Computed values

When a-SnO2–ZnO–In2O3 (50.3 mol% SnO2, 42.8 mol% ZnO, 7 mol% In2O3) is calculated with r2SCAN+rVV10 (remark: a learned potential made the glass), the average BEC of In is 3.31 e, the average BEC of O is -2.07 e, the average BEC of Sn is 4.00 e and the average BEC of Zn is 2.17 e.

When a-ZnO–SnO2 (64 mol% ZnO, 36 mol% SnO2) is calculated with r2SCAN+rVV10 (remark: a learned potential made the glass), the average BEC of O is -2.08 e, the average BEC of Sn is 3.99 e and the average BEC of Zn is 2.17 e.

We ran r2SCAN+rVV10 on a-C5H34Si61 (2.059 g/cm3) (remark: a learned potential made the glass; the alloy has partly unmixed) and found that its average BEC of C is -0.40 e, its average BEC of H is -0.27 e and its average BEC of Si is 0.19 e.

We ran r2SCAN+rVV10 on melt-quenched amorphous Sn0.43Ga0.37Al0.13Zn0.07O1.68 (remark: a learned potential made the glass) and found that its average BEC of Al is 2.85 e, its average BEC of Ga is 3.02 e, its average BEC of O is -2.01 e, its average BEC of Sn is 4.02 e and its average BEC of Zn is 2.22 e.

We ran r2SCAN+rVV10 on melt-quenched amorphous Al0.89Si0.11OxNy (N/(N+O) = 0.42) (remark: a learned potential made the glass) and found that its average BEC of Al is 2.70 e, its average BEC of N is -2.29 e, its average BEC of O is -2.01 e and its average BEC of Si is 3.00 e.

When amorphous Si61B39 oxynitride with 23% N is calculated with r2SCAN+rVV10 (remark: a learned potential made the glass), the average BEC of B is 2.11 e, the average BEC of N is -1.93 e, the average BEC of O is -1.66 e and the average BEC of Si is 3.22 e.

When a-Ge31As22Se21S26 (at.%) is calculated with r2SCAN+rVV10 (remark: a learned potential made the glass), the average BEC of As is 0.23 e, the average BEC of Ge is 2.29 e, the average BEC of S is -1.86 e and the average BEC of Se is -1.41 e.

We ran r2SCAN+rVV10 on a-(SnO2)0.76(WO3)0.198(In2O3)0.042 (remark: a learned potential made the glass) and found that its average BEC of In is 3.52 e, its average BEC of O is -2.00 e, its average BEC of Sn is 4.17 e and its average BEC of W is 5.22 e.

When a-(SnO2)0.818(In2O3)0.105(SiO2)0.077 is calculated with r2SCAN+rVV10 (remark: a learned potential made the glass), the average BEC of In is 3.39 e, the average BEC of O is -2.05 e, the average BEC of Si is 3.43 e and the average BEC of Sn is 4.10 e.

When a-Al2O3–SiO2 (66.7 mol% Al2O3, 33.3 mol% SiO2) is calculated with r2SCAN+rVV10 (remark: a learned potential made the glass), the average BEC of Al is 2.78 e, the average BEC of O is -1.78 e and the average BEC of Si is 3.14 e.

We ran r2SCAN+rVV10 on a-SiO2–ZrO2–Al2O3 (86.5 mol% SiO2, 9.4 mol% ZrO2, 4.2 mol% Al2O3) (remark: a learned potential made the glass; the cells have voids) and found that its average BEC of Al is 2.62 e, its average BEC of O is -1.65 e, its average BEC of Si is 3.24 e and its average BEC of Zr is 4.02 e.

We ran r2SCAN+rVV10 on a-GeO2–PbO (84 mol% GeO2, 16 mol% PbO) (remark: a learned potential made the glass) and found that its average BEC of Ge is 3.39 e, its average BEC of O is -1.80 e and its average BEC of Pb is 2.83 e.

When a-ZnO–WO3–In2O3 (80.8 mol% ZnO, 15.5 mol% WO3, 3.6 mol% In2O3) is calculated with r2SCAN+rVV10 (remark: a learned potential made the glass), the average BEC of In is 3.37 e, the average BEC of O is -2.08 e, the average BEC of W is 5.57 e and the average BEC of Zn is 2.19 e.

We ran r2SCAN+rVV10 on a-Al0.54La0.46O1.21N0.2 (remark: a learned potential made the glass) and found that its average BEC of Al is 2.59 e, its average BEC of La is 3.99 e, its average BEC of N is -2.56 e and its average BEC of O is -2.27 e.

When a-(SiO2)0.844(Al2O3)0.156 is calculated with r2SCAN+rVV10 (remark: a learned potential made the glass), the average BEC of Al is 2.67 e, the average BEC of O is -1.64 e and the average BEC of Si is 3.20 e.

We ran r2SCAN+rVV10 on amorphous Si71K29 oxide (remark: a learned potential made the glass) and found that its average BEC of K is 1.17 e, its average BEC of O is -1.59 e and its average BEC of Si is 3.03 e.

When amorphous Sb33Ag11S39Te17 is calculated with r2SCAN+rVV10 (remark: a learned potential made the glass), the average BEC of Ag is 1.02 e, the average BEC of S is -2.42 e, the average BEC of Sb is 3.40 e and the average BEC of Te is -1.72 e.

When a-As17Sb24Te8Se51 (at.%) is calculated with r2SCAN+rVV10 (remark: a learned potential made the glass), the average BEC of As is 1.57 e, the average BEC of Sb is 3.12 e, the average BEC of Se is -1.83 e and the average BEC of Te is -0.84 e.

We ran r2SCAN+rVV10 on amorphous Ga43Ge30Zn27 oxide (remark: a learned potential made the glass) and found that its average BEC of Ga is 2.96 e, its average BEC of Ge is 3.43 e, its average BEC of O is -1.90 e and its average BEC of Zn is 2.18 e.

When an amorphous solid of 33.9% Na2O, 66.1% SiO2 by moles is calculated with r2SCAN+rVV10 (remark: a learned potential made the glass), the average BEC of Na is 1.06 e, the average BEC of O is -1.59 e and the average BEC of Si is 2.90 e.

We ran r2SCAN+rVV10 on a-(B2O3)0.444(Al2O3)0.143(MgO)0.286(SiO2)0.127 (remark: a learned potential made the glass) and found that its average BEC of Al is 2.78 e, its average BEC of B is 2.19 e, its average BEC of Mg is 2.06 e, its average BEC of O is -1.62 e and its average BEC of Si is 3.14 e.

When a-Si0.91Sr0.09O0.59N0.88 is calculated with r2SCAN+rVV10 (remark: a learned potential made the glass), the average BEC of N is -2.26 e, the average BEC of O is -1.89 e, the average BEC of Si is 3.18 e and the average BEC of Sr is 2.51 e.

When amorphous Si oxynitride with 32% N is calculated with r2SCAN+rVV10 (remark: a learned potential made the glass), the average BEC of N is -2.09 e, the average BEC of O is -1.76 e and the average BEC of Si is 3.21 e.

We ran r2SCAN+rVV10 on amorphous 63.3In2O3·13SnO2·23.7ZnO (remark: a learned potential made the glass) and found that its average BEC of In is 3.27 e, its average BEC of O is -2.16 e, its average BEC of Sn is 4.03 e and its average BEC of Zn is 2.16 e.